- MgO, N_O-V_O, charge +2, spin 1/2, about C2 symmetry, nucleus: O with 6 Mg at 2.07 to 2.17 Å, 2.9 Å from the atom with the most spin, mean of 2 alike: PBEsol on HSE06 geometries isotropic ¹⁷O HFCC -1.62 MHz, ¹⁷O anisotropic hfi parameter (A∥ − a)/2 -5.01 MHz, ¹⁷O quadrupolar coupling constant C_Q -0.62 MHz, Voronoi spin population of the atom 0.029 electrons
- hydroxylated α-Al2O3(0001), with 15.3 bridging OH per nm², C atom (in C4H13AlN; bonded to 2 H, N and C) of the adsorbed product of the step O-H* + AlH3(NEtMe2) → O-AlH2(NEtMe2)* + H2, coverage 0.73 per nm²: r2SCAN ΔSCF on r2SCAN+rVV10 geometries (remark: its lab check passed, but had no case like this; the product may have lower forms) C 1s core-level binding energy (CLBE, from the surface's pre-adsorption vacuum level, aligned to one measured peak) 290.23 eV
- a 3-atom Zn cluster on W(110), with half a layer of O in threefold hollows (2×1), lowest form found, unreacted with the surface: r2SCAN+rVV10 (remark: this method missed its lab check) binding energy per atom relative to isolated adatoms (positive = bound) 0.27 eV, adatom detachment energy (one atom, final state an isolated adatom) 0.43 eV, E_form per atom (vs. bulk metal) 0.29 eV, binding energy per atom relative to free atoms (positive = bound) 1.40 eV
- monoclinic HfO₂, In_Hf-Hᵢ, charge -1, spin 1/2, about C1 symmetry, nucleus: Hf with 7 O at 2.04 to 2.24 Å, 3.54 Å from the atom with the most spin: r2SCAN on HSE06 geometries (remark: hardly checked against measurements for such a metal; this charge is never the stable one; the orbital term is left out, and may be large; the isotropic part lacks core polarization) Hf-177 isotropic HFCC 10.5 MHz, ¹⁷⁷Hf anisotropic hyperfine parameter b (A∥ = a + 2b) -0.37 MHz
- amorphous In-Ga-Zn oxide (In:Ga:Zn = 1:1:4), O atom (bonded to 4 Zn; 3.84 Å from the defect) at an O vacancy with one H 2.1 Å away (charge -1; as H on metal; the missing O was bonded to 1 Ga and 2 Zn; the metals nearest to the vacant site are Ga at 1.5 Å, Zn at 1.6 Å, Zn at 1.9 Å, Ga at 3.3 Å and Zn at 3.4 Å): HSE06 on r2SCAN geometries (remark: such values missed their lab check; a learned potential made the glass; it may ionize in a larger cell; metals trap two of the electrons, and in HSE06 such forms are almost never as stable as charge +1) NQCC C_Q for ¹⁷O -1.39 MHz
- clean GaAs(111)A-2×2, reaction CCl4(g) → CCl3* + Cl* (dissociative adsorption; CCl3 goes to the As atom and Cl to the Ga atom) at two bonded surface atoms (bare Ga and bare As), 1.66 nm² cell: RPBE//r2SCAN+rVV10 (remark: r2SCAN+rVV10 missed its lab check on barriers) activation energy with respect to the adsorbed reactant 0.39 eV, TS energy vs. separated reactants 0.63 eV, back-reaction barrier (largest minimum-to-saddle climb) 0.53 eV, ΔE‡_overall, largest rise from any state to a subsequent one 0.63 eV
- N₂OSi₂ (Cmc2₁), C_N-C_N, charge -1, spin 1/2, about C1 symmetry, nucleus: Si with 1 O at 1.64 Å, 1 N at 1.75 Å and 2 C at 1.75 to 1.80 Å, 1.8 Å from the atom with the most spin: hybrid DFT (HSE06) (remark: the isotropic part lacks core polarization) smallest-magnitude principal value of the ²⁹Si hyperfine tensor 34.8 MHz, median-magnitude eigenvalue of A(²⁹Si) 36.2 MHz, largest-magnitude principal component of A(²⁹Si) 37.2 MHz
- S₂Sn (P-3m1), 1T, (0001)[2-1-10] shear, other stresses relaxed: r2SCAN+rVV10 (remark: not checked against measurements; the indices depend on the axes' setting, which may be turned 180° about c from the usual one) shear strain (engineering) at peak stress 7.8 %
- Si₂Ta (P6₂22), free-standing (10-11) nanofilm (thickness 0.43 nm), 11-layer slab, Si-terminated on both sides, outermost Si–Si interlayer spacing 0.67 Å before relaxation: DFT (r2SCAN) (remark: magnetic here, unlike the bulk, perhaps spuriously; functionals differ widely on its moments) Fermi-level DOS per atom 0.344 states/(eV atom)
- interstitial H in amorphous In-Sn-O with an In/Sn atomic ratio of 5/1: DD-PBE0 (remark: a learned potential made the glass; leaves out levels buried in the valence band) standard deviation over sites of the occupied Kohn-Sham level of H, charge -1 0.22 eV
- splitting of surface-bound Al(CH₃)₂Cl into surface-bound Al(CH₃)₂ and Cl on the Al/Ir-terminated (110) face of IrAl already carrying 15.6 adsorbed iridium atoms per square nanometer, periodic surface cell of 1.02 square nanometres: r2SCAN+rVV10//rev-vdW-DF2 (remark: the same calculation in rev-vdW-DF2 missed its lab check on clean surfaces' barriers; the barrier may be far too high, as the path may not begin at the reactant's lowest pose) transition-state energy referenced to the vapor-phase reactant -2.27 eV
- CH₃CH(CH₃)OH on CO-precovered Ru(0001) (9.8 CO/nm²), periodic surface cell of 1.02 square nanometres: rev-vdW-DF2 (remark: this method missed its lab check on clean surfaces) surface binding energy of the adsorbate, E_b (negative if bound) -1.04 eV, shift in adsorption energy vs. the clean surface (positive if weaker) -0.13 eV
- the gas-phase ligand exchange WO2(C2H5)Cl + Zn(C2H5)2 → WO2(C2H5)2 + Zn(C2H5)Cl: r2SCAN-D4//ωB97X-D3(BJ) (remark: not checked against measurements; DFT didn't confirm the whole path; the saddle lies below the separated products; part of the path wasn't followed, so the barrier may be higher) enthalpy of activation at 298 K measured from the separated reactants along the singlet path -44.9 kJ/mol
- SiCl₄* → SiCl₃* + Cl* on Si-terminated Mo₃Si(110) with 8.9 Si/nm² preadsorbed, periodic surface cell of 1.35 square nanometres: optB88-vdW//rev-vdW-DF2 (remark: the same calculation in rev-vdW-DF2 missed its lab check on clean surfaces' barriers) activation energy from the adsorbed reactant 1.12 eV, transition-state energy referenced to the vapor-phase reactant 0.51 eV
- dissociative electron attachment to gas-phase TiCl₄(PH₃) producing TiCl₄⁻ and PH₃: CCSD(T)//ωB97X-D3(BJ) (remark: not checked against measurements; some of this molecule's thresholds have a large triples correction) thermodynamic threshold energy at 0 K -2.58 eV
- reaction Ir(C2H4)2(acac)* → Ir(C2H4)2* + acac* on Ir(211) precovered with 7.7 NH per nm², 1.82 nm² cell, acac: acetylacetonate: optB88-vdW//rev-vdW-DF2 (remark: the same calculation in rev-vdW-DF2 missed its lab check on clean surfaces' barriers; the barrier may be far too high, as the path may not begin at the reactant's lowest pose; DFT didn't follow the whole path) activation energy from the adsorbed reactant 1.21 eV, transition-state energy referenced to the vapor-phase reactant -0.47 eV